Simulation summary

compound  space group  case  functional  remark  result
bare Ag(111)  -  ordered monolayer of the alkyne C8H6 (R-C≡CH → RCC* + ½ H2, R = phenyl), 3.47 molecules per nm², 1 per cell  optB88-vdW on rev-vdW-DF2 geometries  not checked against measurements; noisy by about 0.05 eV  surface work function prior to functionalisation 4.77 eV
non-crystalline La₂Si₂O₇  -  reaction La-O + NH3 → La-NH2 + H-O of one molecule with one La-O bond, for cleavage of one typical La–O bond of length 2.68 Å, La center bound to 7 O, departing O bound to 1 Si and 3 La, angles at O of 88°, 102° and 105° to the bond  r²SCAN on r²SCAN+rVV10 geometries  the same calculation in r2SCAN+rVV10 missed its lab check on reaction energies; a learned potential made the glass; other bonds change too; the search is unsure in glasses with a metal; includes a lasting rearrangement of the glass  energy of the product minus that of the free molecule plus the empty glass 1.61 eV
gaseous RhF2(NH2)  -  name: amidodifluororhodium  binary-encounter-Bethe (BEB) theory on G0W0 levels//ωB97X-D3(BJ)  not checked against measurements; a ground state's spin is unsure  rate coefficient for ionization by electron impact (Maxwell–Boltzmann distribution, k_BT_e = 2 eV) 1.8e-16 m³/s; rate coefficient for ionization by electron impact (Maxwell–Boltzmann distribution, k_BT_e = 3 eV) 1.6e-15 m³/s; rate coefficient for ionization by electron impact (Maxwell–Boltzmann distribution, k_BT_e = 5 eV) 1.2e-14 m³/s; rate coefficient for ionization by electron impact (Maxwell–Boltzmann distribution, k_BT_e = 10 eV) 6.5e-14 m³/s
gas-phase dissociation Nb(O)HEt2 → Nb(O)HEt + C2H5  -  -  ωB97M-V//ωB97X-D3(BJ)  not checked against measurements  bond cleavage energy at 0 K 2.80 eV
MoS₂ multilayer (6 layers, AbA/BcB/AbA/BcB/CaC/BcB stacking, bottom to top)  -  stacking written from the bottom layer up, anion sites capitalized  rev-vdW-DF2  not checked against measurements  V_2 − V_1 (mean electrostatic potential at each layer's atoms, layers numbered from the bottom) -51.5 mV; V_3 − V_2 (mean electrostatic potential at each layer's atoms, layers numbered from the bottom) 60.6 mV; V_4 − V_3 (mean electrostatic potential at each layer's atoms, layers numbered from the bottom) -62.3 mV; V_5 − V_4 (mean electrostatic potential at each layer's atoms, layers numbered from the bottom) -61.7 mV; V_6 − V_5 (mean electrostatic potential at each layer's atoms, layers numbered from the bottom) 51.4 mV
θ-Al₂O₃  -  H–F complex (Hᵢ–F_O), charge +1, spin 1/2, on the O site with 3 Al at a mean 1.83 Å, about C1 symmetry, nucleus: O with 3 Al at 1.77 to 1.87 Å, 2.28 Å from the atom with the most spin  r²SCAN on HSE06 geometries  this charge is never the stable one  ¹⁷O quadrupole coupling constant 3.14 MHz; N↑ − N↓ in the atom's Voronoi cell 0.036 electrons
Al(MeC(NMe)2)(CH₃)₂ adsorbed on Ni(111)  -  Me-amd: N,N'-dimethylacetamidinate  r²SCAN+rVV10//rev-vdW-DF2  the same calculation in rev-vdW-DF2 missed its lab check on binding energies  adsorption free energy in the harmonic approximation at 300 °C and 10 Pa -0.13 eV; adsorption free energy in the harmonic approximation at 400 °C and 10 Pa 0.20 eV
interfacial In dangling bond backed by two As and one O, with H added, in Al₂O₃ on In-terminated InAs(001)  -  in InAs, 0.5 Å from the lower cation-terminated InAs(001)/Al₂O₃ interface (no. 2)  HISS  one site in one model; shallow levels aren't counted; a lower structure may be missing  thermodynamically stable charge state for all Fermi levels in the InAs gap 0.00 e
substitutional F on the O site in amorphous In-Ga-O (In:Ga = 1:2)  -  O site originally coordinated by two Ga at 1.94 and 1.97 Å and one In at 2.19 Å  HSE06  a learned potential made the glass; not checked against measurements; one site in one model  ΔE for filling V_O with ½F₂ (q = +2 → +1, E_F = E_CBM, negative if favorable) -3.81 eV
W  Im3̄m  vacancy-mediated Ca diffusion, substitutional on the W site, paired with V_W  r²SCAN  not checked against measurements  activation energy for migration in three dimensions 2.04 eV; highest transition-state energy among the impurity hops, referenced to the ground-state impurity–vacancy complex 0.38 eV; vacancy–solute binding energy, positive for attraction 0.60 eV
zinc-blende InP  F-43m  Tc on In's site, net spin 1 μB at charge +1 and 0 μB at charge 0  HISS  such values missed their lab check  vertical luminescence energy for conduction-band electron capture, initial defect charge +1 1.13 eV; vertical photoionisation energy for electron release from charge state 0 1.36 eV; vertical transition energy for radiative hole capture, initial charge state 0 0.37 eV; vertical absorption energy for exciting a valence band electron to the defect at charge +1 0.60 eV
gaseous V(NMe2)4  -  name: tetrakis(dimethylamido)vanadium  binary-encounter-Bethe (BEB) theory on G0W0 levels//ωB97X-D3(BJ)  not checked against measurements  total electron ionization (EI) cross-section maximum 40.6 Å²; electron energy at the ionization cross section maximum 73 eV